Simulation summary

compound, system, method, remark, result
interstitial F at the coincidence interface of Si-terminated CoSi2(111) with β-Si3N4(0001), "one solute atom per 0.49 nm², matched at 4:1 surface cells, rotated by 0°, Si3N4 strained by -1.2% and -1.2%", r2SCAN, "not checked against measurements; an idealized interface, with no sites tried inside the Si3N4; may not be fully relaxed; the fracture surfaces are metastable; includes a transfer of charge that parted faces wouldn't have", "free-surface segregation energy from an interstitial site in bulk CoSi2 (negative if bound), solute on the Si3N4 fracture surface -4.92 eV"
interstitial B at the coincidence interface of Si-terminated CoSi2(111) with Ti(0001), "one solute atom per 0.86 nm², matched at 7:12 surface cells, rotated by 10.9°, Ti strained by -2.2% and -2.2%", r2SCAN, "not checked against measurements; an idealized interface, with no sites tried inside the Ti; the partner has distorted; the fracture surfaces are metastable; the host has moments that may be an artifact; the interface was relaxed in a higher electronic state; the conductor would break within itself first", interstitial-solute segregation energy to the CoSi2 fracture surface from bulk CoSi2 (negative for favorable segregation) -1.97 eV
H interstitial at the coincidence-site interface between Si-terminated CoSi2(111) and N-terminated WC-type TaN(0001), "Γ = 1/0.86 atoms/nm², 7:12 interface supercell, twisted by 10.9°, TaN lattice strained -2.2% and -2.2%", r2SCAN, "not checked against measurements; an idealized interface, with no sites tried inside the TaN; a lower structure may exist; the clean interface may be only metastable; the conductor would break within itself first; the fracture surfaces are metastable", interstitial-solute segregation energy to the CoSi2 fracture surface from bulk CoSi2 (negative for favorable segregation) -1.45 eV
interstitial O at the Si-terminated CoSi2(111)/Si-terminated 3C-SiC(111) coincidence interface, "Γ = 1/1.10 atoms/nm², 9:13 interface supercell, twisted by 13.9°, SiC lattice strained 1.5% and 1.5%", r2SCAN, "not checked against measurements; an idealized interface, with no sites tried inside the SiC; includes a transfer of charge that parted faces wouldn't have", "free-surface segregation energy from an interstitial site in bulk CoSi2 (negative if bound), solute on the SiC fracture surface -2.78 eV"